First-principles data

Compound  Symmetry  System  Theory  Remark  Result
Pt2AgTi  P4/mmm  on the lattice of TiAgAl2  GGA-PBEsol  -  unscreened plasma frequency along c 4.293 eV; bulk resistivity × MFP, directional mean 11.28 10⁻¹⁶ Ω m²; ρλ perpendicular to the c-axis 14.43 10⁻¹⁶ Ω m²; product of resistivity and electron mean free path along the c direction 7.848 10⁻¹⁶ Ω m²
TiRuPtAl  P4mm  -  GGA-PBEsol  doubtful  unscreened plasma frequency along c 1.278 eV; product of resistivity and electron mean free path along the c direction 88.94 10⁻¹⁶ Ω m²
CuNiCo  P3m1  -  GGA-PBEsol  -  unscreened plasma frequency along c 6.052 eV; bulk resistivity × MFP, directional mean 6.140 10⁻¹⁶ Ω m²; ρλ perpendicular to the c-axis 5.649 10⁻¹⁶ Ω m²; product of resistivity and electron mean free path along the c direction 7.434 10⁻¹⁶ Ω m²
CoIrAgCu  P3m1  -  GGA-PBE  doubtful  unscreened plasma frequency along c 4.611 eV
Co2AgNi  P4mm  -  GGA-PBE  -  unscreened plasma frequency along c 5.299 eV; bulk resistivity × MFP, directional mean 7.108 10⁻¹⁶ Ω m²; ρλ perpendicular to the c-axis 5.963 10⁻¹⁶ Ω m²; product of resistivity and electron mean free path along the c direction 11.54 10⁻¹⁶ Ω m²
Ni2PtCo  R3m  -  GGA-PBE  -  unscreened plasma frequency along c 5.042 eV; bulk resistivity × MFP, directional mean 5.903 10⁻¹⁶ Ω m²; ρλ perpendicular to the c-axis 4.995 10⁻¹⁶ Ω m²; product of resistivity and electron mean free path along the c direction 9.271 10⁻¹⁶ Ω m²
CoFeNi  I4mm  -  GGA-PBE  -  unscreened plasma frequency along c 5.795 eV; bulk resistivity × MFP, directional mean 6.619 10⁻¹⁶ Ω m²; ρλ perpendicular to the c-axis 6.040 10⁻¹⁶ Ω m²; product of resistivity and electron mean free path along the c direction 8.188 10⁻¹⁶ Ω m²
Al2AgTi  R3m  on the lattice of TiCuAl2  GGA-PBE  doubtful  unscreened plasma frequency along c 2.420 eV
NiPtFe2  P3m1  on the lattice of Ru2PtNi  GGA-PBE  doubtful  unscreened plasma frequency along c 4.269 eV
GaNiCoTi  P4mm  -  GGA-PBE  -  unscreened plasma frequency along c 2.629 eV; bulk resistivity × MFP, directional mean 13.87 10⁻¹⁶ Ω m²; ρλ perpendicular to the c-axis 12.07 10⁻¹⁶ Ω m²; product of resistivity and electron mean free path along the c direction 19.76 10⁻¹⁶ Ω m²
PtRu2  P-3m1  -  GGA-PBE  doubtful  unscreened plasma frequency along c 6.009 eV
AgCo  P-3m1  -  GGA-PBE  -  unscreened plasma frequency along c 5.705 eV; bulk resistivity × MFP, directional mean 9.585 10⁻¹⁶ Ω m²; ρλ perpendicular to the c-axis 8.456 10⁻¹⁶ Ω m²; product of resistivity and electron mean free path along the c direction 13.07 10⁻¹⁶ Ω m²
PdPtFe  P3m1  -  GGA-PBE  not the ground state  unscreened plasma frequency along c 4.899 eV; bulk resistivity × MFP, directional mean 7.690 10⁻¹⁶ Ω m²; ρλ perpendicular to the c-axis 6.360 10⁻¹⁶ Ω m²; product of resistivity and electron mean free path along the c direction 13.22 10⁻¹⁶ Ω m²
FeCoPt  P3m1  on the lattice of FeCoNi  GGA-PBEsol  -  unscreened plasma frequency along c 5.440 eV; bulk resistivity × MFP, directional mean 4.793 10⁻¹⁶ Ω m²; ρλ perpendicular to the c-axis 4.096 10⁻¹⁶ Ω m²; product of resistivity and electron mean free path along the c direction 7.261 10⁻¹⁶ Ω m²
PdNi3  P-6m2  -  GGA-PBE  -  unscreened plasma frequency along c 5.641 eV; bulk resistivity × MFP, directional mean 5.263 10⁻¹⁶ Ω m²; ρλ perpendicular to the c-axis 5.167 10⁻¹⁶ Ω m²; product of resistivity and electron mean free path along the c direction 5.466 10⁻¹⁶ Ω m²
CNb2  P-3m1  -  GGA-PBEsol  doubtful  unscreened plasma frequency along c 3.208 eV